Calculated properties

hexagonal ScN (scandium mononitride) (space group P6₃/mmc) | optB88-vdW | directionally averaged hole effective mass (harmonic mean) 0.347 m0
delafossite CuInO₂, at 1.5 GPa | mBJ (remark: doubtful) | directionally averaged hole effective mass (harmonic mean) 3.561 m0
orthorhombic Sr₃As₄ (space group Fdd2), on the lattice of Sr3P4 | WC | directionally averaged hole effective mass (harmonic mean) 0.758 m0
zinc-blende ZnS (space group F-43m), +2.4% biaxial strain in the (001) plane | GGA-PBEsol | directionally averaged hole effective mass (harmonic mean) 0.349 m0 | strain-induced change in total energy 5.843 meV per atom | average in-plane stress (σxx + σyy)/2 (tensile > 0) 2.080 GPa; vs lab value: unstrained ZnS (zincblende, F-43m): hole mass 0.59 m_e (300 K)